crystal  space group  system  method  remark  result
gallium phosphide  -  hafnium replacing gallium, charge -1, spin 1, about C3v symmetry, nucleus: Ga with 4 P at 2.34 to 2.37 Å, 3.88 Å from the atom with the most spin, mean of 3 alike  r2SCAN on HSE06 geometries  the isotropic part lacks core polarization; in a test radical the isotropic part was over 25% off the all-electron value  Fermi contact term for ⁶⁹Ga 115 MHz; b(⁶⁹Ga) (axial hf term, A∥ = a + 2b) 1.82 MHz
wet-etch step in which H₃PO₄ in water breaks the Si-O bond of the SiO₂ cluster model SiF₃-OSi(OH)₃  -  2 added explicit waters, c(etchant) = 1 mol/L, along the associative path  ωB97M-V/C-PCM//B3LYP-D4  this method missed its lab check  Gibbs energy of the third reaction intermediate (adduct) minus the summed Gibbs energies of the individual reactants at 25 °C 32.2 kJ/mol; relative Gibbs energy of the post-reaction complex (25 °C, separated reactants as zero) 32.9 kJ/mol
titanium nitride  Fm3̄m  substrate-free layer, 5.08 nm thick, parallel to the (100) plane, 24-layer slab at 300 K, current in the [011] direction  PBEsol on rescaled r2SCAN geometries  not checked against measurements  ballistic conductance per unit width 80.0 G₀/nm; G_ballistic/A 1.23 ×10¹⁵ S/m²; (G_bal/A)/(G_bal/A)_bulk 0.969; (σ/τ)/(σ/τ)_bulk at equal constant τ 0.930
clean Ru(0001) surface  -  band of the skeletal bend at C bonded to O and W (mixed with the skeletal bend at W bonded to five C and four Ru; the higher in wavenumber of 2 such; 5 modes per cell) at the reacting site before the step W(CO)5* → W(CO)4* + CO* (earlier: W(CO)6 dissociates at its bond to CO), 1.0 nm² per periodic cell  DFT (PBEsol)  not checked against measurements  out-of-plane IR intensity per cell 16 km/mol
one adsorbed Al atom on the bare (100) surface of MgO  -  -  HSE06+D3(BJ)//r2SCAN+rVV10  the same calculation in r2SCAN+rVV10 missed its lab check on metal adatoms  energy change on adsorbing an isolated atom on the surface (negative if bound) -1.515 eV
hafnium oxide  Pca2₁  scandium replacing hafnium, charge 0, spin 1/2, about C1 symmetry, nucleus: Hf with 7 O at 2.03 to 2.25 Å, 2.25 Å from the atom with the most spin  hybrid DFT (HSE06)  a lower, rearranged state exists; the electron may be partly the host's own; the isotropic part lacks core polarization  principal component of A(¹⁷⁷Hf) with the smallest absolute value -13.5 MHz; intermediate-magnitude principal value of the ¹⁷⁷Hf hyperfine tensor -14.6 MHz; largest-magnitude principal value of the ¹⁷⁷Hf hyperfine tensor -16.2 MHz
hydrolysis of the Si-N bond of Si(NH₂)₂-NH in ring Si(NH₂)₂NH(SiH₂NH)₃, a cluster model of silicon nitride, in water  -  associative pathway in pure water, 3 extra explicit H2O  ωB97M-V/SMD//B3LYP-D4  this method missed its lab check  electronic energy of INT3 (adduct) relative to the separated reactants -38.1 kJ/mol; ΔEel(separated reactants → TS4, Si–N scission) -31.9 kJ/mol; electronic energy of the post-reactive complex measured from the reactants at infinite separation -92.0 kJ/mol
aluminum nitride  -  titanium replacing aluminum, 0 charge state, S = 1/2, symmetry close to Cs  PBEsol on HSE06 geometries  -  sum of Al atomic spin populations 0.10 electrons; sum of N atomic spin populations 0.11 electrons; sum of Ti atomic spin populations 0.79 electrons
In-Ga-Zn oxide (amorphous, 2:3:1 metal atomic ratio)  -  O atom (bonded to 3 In and 1 Ga; 2.74 Å from the defect) at an O vacancy (charge 0; the missing O was bonded to 2 In and 2 Ga; nearest metals Ga at 1.7 Å, In at 1.9 Å, Ga at 2.6 Å, In at 2.7 Å and Ga at 3.6 Å)  DFT (r2SCAN)  not checked against measurements; a learned potential made the glass; with the core hole its sign may differ  initial-state contribution to the O 1s binding energy shift from the average over O atoms in the defect-free film 0.15 eV; initial-state oxygen 1s core-electron binding energy minus that of the same atom without the defect 0.19 eV
reaction CH₃CH₂CH₃* → CH₃CH₂CH₂* + H* on Al-terminated D023-ZrAl₃(110)  -  -  harmonic transition-state theory on rev-vdW-DF2  this method missed its lab check on barriers  log₁₀ of the forward rate constant kf (s⁻¹) at 200 °C -1.1; log₁₀ of the forward rate constant kf (s⁻¹) at 300 °C 1.1; log₁₀ of the forward rate constant kf (s⁻¹) at 400 °C 2.7; 300 °C reverse rate constant per site at unit coverages, log10(k/s⁻¹) 2.6; log10 of the reaction probability per gas-surface collision at 300 °C -11.6
boron nitride  -  B knock-on, hexagonal BN structure, atom with 3 N neighbours, 192 atoms at 0 K, lattice from r2SCAN+rVV10, recoil direction [-0.46 -0.54 1 -0.4] (46° from a bond), passing 1.0 Å from the N atom 1.0 Å along the path, one run with a 24.8 eV recoil  RPBE on r2SCAN geometries  not checked against measurements  trajectory maximum of E_pot − E_pot(perfect crystal) 19.90 eV
Y on Ru's site in amorphous Ru70Ta30  -  mean over sites  DFT (r2SCAN)  a learned potential made the glass  Y Bader charge 1.49 e; QTAIM atomic volume of Y 13.0 Å^3; magnetic moment of Y 0 μ_B; first-neighbour distance of the Y atom 2.66 Å